* a-SiO2 with a surface OH coverage of 4.1 per nm², dicarbonyl(cyclopentadienyl)(ethyl)ruthenium adsorbed on a full inhibitor layer of (dimethylamino)trimethylsilane (bound by SiMe3(NMe2) + H* → SiC3H9* + C2H7N; 2.8 per nm²), less one molecule per cell,, 1.45 nm² cell: transition-state theory on r2SCAN+rVV10 (remark: not checked against measurements; one patch of a glass that a learned potential made; the slab has a lower form; with estimated vibrations) Arrhenius activation energy of molecular desorption (250 °C) 0.59 eV, log10 of the prefactor of molecular desorption in s⁻¹ (250 °C) 17.9, log10 of the rate constant of molecular desorption in s⁻¹ (150 °C) 10.9, log10 of the rate constant of molecular desorption in s⁻¹ (250 °C) 12.3